Computed values

1. Ca5Cu2In (Fmmm): r2SCAN cell parameter a 11.18 Å, b lattice parameter 11.18 Å, length of lattice vector c 14.72 Å
2. Zr2Pt2GaBi (I-42d), Tl substituting for Ga, 1 in 4: PBEsol substitution energy 0.94 eV
3. Sc3S2 (scandium sulfide) (No. 167), (0001) slab, 11.7 Å thick film: SevenNet-0 (machine-learned potential) surface formation energy 0.77 J m⁻²
4. Hf2ZrCu5 (I4/mmm): r2SCAN heat of formation -0.12 eV atom⁻¹